Computed values

LiLuO2 (I4_1/amd, No. 141), ion: Li, by: vacancy, directions: 3
functional: rev-vdW-DF2 (on a learned potential's structures, which DFT didn't relax again where its forces were small, with any size correction from that potential's own relaxations)
3D Li vacancy migration barrier: 0.61 eV

LiBO2 (I-42d), ion: Li, by: vacancy, directions: 3
functional: rev-vdW-DF2 (on a learned potential's structures, which DFT didn't relax again where its forces were small, with any size correction from that potential's own relaxations)
3D Li vacancy migration barrier: 0.19 eV

Li3CuO2 (Ibam, No. 72), ion: Li, by: vacancy, directions: 3
functional: rev-vdW-DF2 (on a learned potential's structures, which DFT didn't relax again where its forces were small, with any size correction from that potential's own relaxations)
3D Li vacancy migration barrier: 0.44 eV

beta-Li3N, ion: Li, by: vacancy, directions: 3
functional: r2SCAN (on a learned potential's structures, which DFT didn't relax again where its forces were small, with any size correction from that potential's own relaxations)
3D Li vacancy migration barrier: 0.10 eV